Simulation summary

Si2 Sn1 (space group C2/m), on the lattice of GeSi2 by LAK → DOS within ~0.4 eV of EF 0.086 states/eV per atom